First-principles data

1. ZnNb₂S₄ in F4̄3m: DFT-r2SCAN crystallographic density D_x 4.72 g cm⁻³, energy above the lowest-energy combination of other phases 130 meV per atom, cohesive energy (E_coh) 4.85 eV per atom, density of states at the Fermi level 0.30 per eV per atom